DD-RSH-CAM predicts that Br on Se's site in RbAuSe in Cmcm has a (1+/1-) charge transition level above the VBM of 1.94 eV and a (1+/1-) charge transition level below the CBM of 1.54 eV.
PBE0 predicts that an interstitial H atom neighboring a Zr vacancy in HfZrO₄ in #7 (ordered alloy phase) (remark: v_Zr–H_i(-5) may not be converged) has a (3-/5-) charge transition level above the VBM of 5.47 eV.
r2SCAN with HSE06 band edges gives a N vacancy in CdGaON in #29 (remark: further charges may be stable) a (3+/1+) charge transition level above the VBM of 0.66 eV and a (3+/1+) charge transition level below the CBM of 0.99 eV.
DD-RSH-CAM gives Se at the Sb position in PtSiSb in #61 a (1+/0) charge transition level above the VBM of 0.16 eV and a (1+/0) charge transition level below the CBM of 0.00 eV.
r2SCAN+rVV10 with HSE06 band edges gives Mg on In's site in CdInAsS in R3m a (0/1-) charge transition level above the VBM of 0.04 eV and a (0/1-) charge transition level below the CBM of 0.88 eV.
r2SCAN+rVV10 with HSE06 band edges predicts that Ba at the Rb position in Rb₂PtCl₆ in #225 (remark: further charges may be stable) has a (1+/0) charge transition level above the VBM of 2.12 eV and a (1+/0) charge transition level below the CBM of 1.04 eV.
DFT-HSE06 predicts that an interstitial H atom in Cu₂HgGeSeS₃ in #8 has a (1+/0) charge transition level above the VBM of 0.94 eV and a (1+/0) charge transition level below the CBM of 0.00 eV.
DFT-HSE06 predicts that F at the S position in DyPSe₃S in #2 (remark: 4f levels left out) has a (1+/0) charge transition level above the VBM of 0.80 eV, a (1+/0) charge transition level below the CBM of 1.33 eV, a (0/1-) charge transition level above the VBM of 1.13 eV and a (0/1-) charge transition level below the CBM of 0.99 eV.
r2SCAN+rVV10 with HSE06 band edges predicts that Li on Hg's site in MgHg2S3 in Imm2 (remark: further charges may be stable) has a (1+/1-) charge transition level above the VBM of 0.03 eV and a (1+/1-) charge transition level below the CBM of 1.50 eV.
r2SCAN with HSE06 band edges predicts that Mg at the In position in InSbO₄ in #14 (remark: further charges may be stable) has a (0/1-) charge transition level above the VBM of 0.97 eV and a (0/1-) charge transition level below the CBM of 1.76 eV.
PBE0 predicts that Si at the Hf position neighboring Lu at the Hf position in monoclinic HfO₂ (remark: some electrons of Lu_Hf–Si_Hf(-2) may be the host's own; some electrons of Lu_Hf–Si_Hf(-3) may be the host's own) has a (2-/3-) charge transition level above the VBM of 5.63 eV.
r2SCAN with HSE06 band edges gives C on P's site in Sr3Ga2P4 in C2/c (site 8f at 0.16 0.08 0.58) a (0/1-) charge transition level above the VBM of 0.28 eV and a (0/1-) charge transition level below the CBM of 1.49 eV.
DFT-HSE06 predicts that Ge at the As position in monoclinic As₂Te₃ (Wyck. 4i, x/a = 0.29, y/b = 0, z/c = 0.86) (remark: further charges may be stable) has a (1+/1-) charge transition level above the VBM of 0.24 eV and a (1+/1-) charge transition level below the CBM of 0.50 eV.
r2SCAN with HSE06 band edges predicts that a Ga vacancy in Ga₃AlO₆ in #148 (6c lattice site at (0, 0, 0.32) in reduced coordinates) has a (2-/3-) charge transition level above the VBM of 2.56 eV and a (2-/3-) charge transition level below the CBM of 2.72 eV.
DFT-HSE06 gives Al at the Sn position in K₂Sn(NH₂)₆ in #148 a (1+/1-) charge transition level above the VBM of 2.08 eV and a (1+/1-) charge transition level below the CBM of 1.75 eV.
DFT-HSE06 predicts that Y at the Zr position neighboring Ge at the Zr position in m-ZrO₂ has a (0/1-) charge transition level above the VBM of 0.90 eV, a (0/1-) charge transition level below the CBM of 4.30 eV, a (1-/3-) charge transition level above the VBM of 3.97 eV and a (1-/3-) charge transition level below the CBM of 1.24 eV.
DFT-HSE06 predicts that Ag at the Cd position in RbCdCl₃ in #62 has a (1+/0) charge transition level above the VBM of 0.58 eV, a (1+/0) charge transition level below the CBM of 4.53 eV, a (0/1-) charge transition level above the VBM of 1.93 eV and a (0/1-) charge transition level below the CBM of 3.19 eV.
r2SCAN+rVV10 with HSE06 band edges gives F at the Te position in altaite (PbTe) a (1+/1-) charge transition level above the VBM of 0.91 eV and a (1+/1-) charge transition level below the CBM of 0.23 eV.
r2SCAN with HSE06 band edges predicts that an O vacancy in Bi₄V₂O₁₁ in #2 (Wyck. 2i, x/a = 0.44, y/b = 0.81, z/c = 0.14) (remark: further charges may be stable) has a (2+/1+) charge transition level above the VBM of 2.22 eV and a (2+/1+) charge transition level below the CBM of 1.08 eV.
r2SCAN+rVV10 with HSE06 band edges predicts that S at the P position in K₂AuP in #63 has a (1+/0) charge transition level above the VBM of 1.46 eV and a (1+/0) charge transition level below the CBM of 0.03 eV.
DFT-HSE06 predicts that Ni on Zn's site in Zn2GeSiN4 in I-4 (site 2c at 0 0.5 0.25) has a (1+/0) charge transition level above the VBM of 0.55 eV, a (1+/0) charge transition level below the CBM of 3.46 eV, a (0/1-) charge transition level above the VBM of 3.31 eV and a (0/1-) charge transition level below the CBM of 0.70 eV.
DFT-HSE06 gives Al at the Zn position in Ca₂CuZn₂P₃ in #194 a (1+/0) charge transition level above the VBM of 0.86 eV and a (1+/0) charge transition level below the CBM of 0.02 eV.
DFT-HSE06 gives S at the N position neighboring Fe at the Ga position in GaN a (1+/0) charge transition level above the VBM of 1.88 eV and a (1+/0) charge transition level below the CBM of 1.32 eV.
r2SCAN+rVV10 with HSE06 band edges gives a Se vacancy in AgAlSiSe₄ in #82 a (2+/0) charge transition level above the VBM of 0.44 eV, a (2+/0) charge transition level below the CBM of 2.50 eV, a (0/1-) charge transition level above the VBM of 1.82 eV, a (0/1-) charge transition level below the CBM of 1.12 eV, a (1-/2-) charge transition level above the VBM of 2.49 eV and a (1-/2-) charge transition level below the CBM of 0.44 eV.
r2SCAN+rVV10 with HSE06 band edges predicts that an interstitial H atom in Al₂Se₃ in #9 has a (1+/1-) charge transition level above the VBM of 1.51 eV and a (1+/1-) charge transition level below the CBM of 1.46 eV.
DFT-HSE06 predicts that vanadium at the Y position in La₃YO₆ in #148 (3a site at (0, 0, 0)) has a (2+/1+) charge transition level above the VBM of 1.71 eV, a (2+/1+) charge transition level below the CBM of 3.68 eV, a (1+/0) charge transition level above the VBM of 2.70 eV, a (1+/0) charge transition level below the CBM of 2.68 eV, a (0/1-) charge transition level above the VBM of 4.08 eV and a (0/1-) charge transition level below the CBM of 1.30 eV.
DD-RSH-CAM gives a N vacancy in BaSi₂O₂N₂ in #60 a (3+/2+) charge transition level above the VBM of 1.39 eV, a (3+/2+) charge transition level below the CBM of 4.40 eV, a (2+/1+) charge transition level above the VBM of 3.47 eV, a (2+/1+) charge transition level below the CBM of 2.31 eV, a (1+/0) charge transition level above the VBM of 4.05 eV and a (1+/0) charge transition level below the CBM of 1.74 eV.
Experiment gives Si (Fd-3m) a defect level above the valence band of 67 meV (for Al, acceptor, substitutional). Experiment gives Si (diamond, Fd-3m) a defect level above the valence band of 0.067 eV (single crystal, for Al, acceptor). r2SCAN with HSE06 band edges predicts that Al on Si's site in hexagonal diamond Si in P63/mmc has a (0/1-) charge transition level above the VBM of 0.04 eV and a (0/1-) charge transition level below the CBM of 0.93 eV.
r2SCAN with HSE06 band edges gives a Cu vacancy in 2H-YCuO₂ (remark: further charges may be stable) a (0/1-) charge transition level above the VBM of 0.58 eV and a (0/1-) charge transition level below the CBM of 3.37 eV.
DFT-HSE06 gives an interstitial H atom in SrCuSeF in #129 a (1+/0) charge transition level above the VBM of 1.05 eV, a (1+/0) charge transition level below the CBM of 1.44 eV, a (0/1-) charge transition level above the VBM of 1.19 eV and a (0/1-) charge transition level below the CBM of 1.29 eV.
r2SCAN with HSE06 band edges gives N at the O position in majindeite (Mg₂Mo₃O₈) (Wyck. 2b, frac. coords. 1/3 2/3 0.82) a (1+/0) charge transition level above the VBM of 0.77 eV, a (1+/0) charge transition level below the CBM of 1.13 eV, a (0/1-) charge transition level above the VBM of 1.03 eV and a (0/1-) charge transition level below the CBM of 0.87 eV.
r2SCAN with HSE06 band edges gives an O vacancy in PrInO₃ in #62 (crystallographic site 8d, x/a = 0.2, y/b = 0.56, z/c = 0.69) (remark: further charges may be stable; 4f levels left out) a (2+/1+) charge transition level above the VBM of 2.55 eV, a (2+/1+) charge transition level below the CBM of 1.66 eV, a (1+/0) charge transition level above the VBM of 2.69 eV and a (1+/0) charge transition level below the CBM of 1.52 eV.